Simulation summary

When CaYSi4N7 (P63) is calculated with PBEsol, at the ground state's structure, the estimated depth of Ce³⁺'s 5d level below the conduction band is 0.35 eV.

When hexagonal K3YSi2O7 (P6_3/mmc, No. 194) is calculated with PBEsol, at the ground state's structure, the estimated depth of Ce³⁺'s 5d level below the conduction band is -0.12 eV.

We ran PBEsol, at the ground state's structure on alpha-Sr3(PO4)2 (R-3m) and found that its estimated depth of Ce³⁺'s 5d level below the conduction band is 1.48 eV.